DFT results

Task: estimate the ωB97X-D3(BJ) result for the gas-phase protolysis Pt(CH3)2(cod) + (CH3)2NNH2 → Pt(CH3N(CH3)NH)(CH3)(cod) + CH4 (cod: 1,5-cyclooctadiene).
Answer: distance between the Pt and C atoms of the reacting bond in the first reactant 2.06 Å, BO_Mayer(Pt–C) of the reacting bond in reactant 1 0.93, Hirshfeld atomic charge on platinum in reactant 1 0.36 e, second reactant's reacting H–N bond length 1.01 Å and H–N Mayer bond order in the second reactant (reacting bond) 0.99